Computed values

formula & case & functional & remark & result \\
\hline
In-Ga-Zn oxide (amorphous, 1:1:2 metal atomic ratio) & O atom (bonded to 2 In and 1 Zn; to 3 In and 1 Zn without the defect; 3.18 Å from the defect) at interstitial H (charge -1; as H on metal; nearest metals Ga at 1.6 Å, Zn at 2.1 Å, Zn at 3.0 Å, In at 3.2 Å and Zn at 3.3 Å) & r2SCAN & not checked against measurements; a learned potential made the glass; usually not the lowest form at this charge; includes a lasting rearrangement of the glass; without the cell's charged background, about 0.2 eV higher per unit of positive charge; with the core hole its sign may differ & initial-state O 1s core-level binding energy shift relative to the O average in the defect-free film -0.63 eV; initial-state O 1s core-level binding energy shift relative to the same atom in the defect-free structure 0.08 eV \\
non-crystalline SiO₂ with 4.1 surface OH groups per square nanometer & reaction O-H* + SiCl4 → O-SiCl3* + HCl, 1.45 nm² cell, gas at 10 Pa & transition-state theory on rev-vdW-DF2//r2SCAN+rVV10 & not checked against measurements; one patch of a glass that a learned potential made; the slab has a lower form & Arrhenius activation energy for product desorption into the gas phase at 250 °C 0.24 eV; log10[k_des(product) (s⁻¹)] at 250 °C 13.0 \\
second transition state in the aqueous cleavage of the Si-N bond of SiF3-NHSiH3 (a cluster model of silicon nitride) by F⁻ & 1 further explicit water, etchant at 1 mol/L, associative path; at this point: Si-O forms and H transfer & B3LYP-D4/C-PCM & - & Si–N(leaving group) distance 1.891 Å; magnitude of the imaginary wavenumber 1327 1/cm; r(Si–O, forming) 1.945 Å; angle θ between the incipient bond and the bond to the leaving group (LG) 76 deg \\
isolated K⁰–Bi⁰ atom pair & lowest electronic state found, classical scattering by the repulsive part of the potential, by centre-of-mass energy & scalar-relativistic r2SCAN & not checked against measurements & momentum-transfer cross section at 100 eV 5.16 Å²; momentum-transfer cross section at 300 eV 3.09 Å²; momentum-transfer cross section at 1000 eV 1.62 Å²; momentum-transfer cross section at 3000 eV 0.831 Å² \\
gaseous WCl(OH) & name: chloro(hydroxo)tungsten & B2GP-PLYP-D3(BJ)//ωB97X-D3(BJ) & not checked against measurements; a ground state's spin is unsure & IE_v 7.56 eV; adiabatic ionisation energy 7.52 eV; vertical electron affinity (VEA) 0.56 eV; adiabatic EA 1.12 eV \\
polar orthorhombic Hf₀.₅Zr₀.₅O₂ (space group 29) with cation-site Y at 6.25% and compensating O vacancies on 1.56% of the O sublattice & (001) film at -3% biaxial strain, one quasi-random Hf15Zr15Y2O63 cell, single domain, axis 1 the long one and 3 along the polarization as counted from fluorite & LDA & not checked against measurements & stiffness coefficient C44 87 GPa; stiffness coefficient C55 94 GPa; stiffness coefficient C66 141 GPa \\
reactant complex of the gas-phase reaction Ru(chd)(CO)2 + Si(OH)2(OSiH3)2 → RuH(OSi(OH)(OSiH3)2)(chd)(CO)2 & singlet; second reactant: a molecular model of a geminal silanol; surface modeled: silica; chd: 1,3-cyclohexadiene & PW6B95-D3(BJ)//ωB97X-D3(BJ) & not checked against measurements & relative enthalpy at 298 K (vs. separated reactants) -116.1 kJ mol⁻¹ \\
monoclinic hafnium dioxide & W substituting for Hf (WHf), net spin 0 μB at charge +2 and 1 μB at charge +1 & r2SCAN + one-dimensional multiphonon theory with HSE06 coupling & other routes probably dominate; such values missed their lab check badly, and real capture can be far faster & direct nonradiative multiphonon electron capture cross section at room temperature, initial charge state +2 2.3e-19 cm² \\